First-principles data

When a substitutional Ag impurity at the Ni site (Ag_Ni) in B2 NiMn (Pm-3m) (1 of 16 replaced) is calculated with r²SCAN (remark: doubtful: it includes the strain energy of another functional's geometry), the ΔE_sub is 1.47 eV.
We ran PBE0 on a neutral F interstitial in HfTiSi2O8 (Cmmm) (24-atom cell) (remark: doubtful) and found that its theoretical widest DOS gap near the Fermi level E_F is 2.498 eV.
When the (110) face of CsTlClI (P4mm) (d_slab = 10.3 Å) is calculated with HSE06@PBE, the theoretical E_g (direct) is 3.538 eV.
When the (110) face of rock-salt SrS (d_slab = 12.9 Å) is calculated with PBE+D3(BJ), the electron affinity χ is 1.93 eV.
When MgZn2-type HfAl2 is calculated with vdW-DF-cx, the DOS near E_F (about ±0.4 eV) is 0.354 states/eV per atom.
When a substitutional Si impurity at the P site (Si_P) in Y2PF3 (Cmmm) (1 of 4 replaced) is calculated with PBEsol, the ΔE_sub is 2.52 eV.
We ran PBE on the (0001) face of phenacite-type Ge3N4 (d_slab = 7.7 Å) and found that its theoretical electronic band gap is 0.86 eV.
We ran PBE+D3(BJ) on a sheet of Janus PtSSe (P3m1) (4 layers) and found that its mean nearest-neighbour distance is 2.448 angstrom, its z_max − z_min of the atomic positions is 16.86 angstrom and its average spacing between neighboring layers is 4.776 angstrom.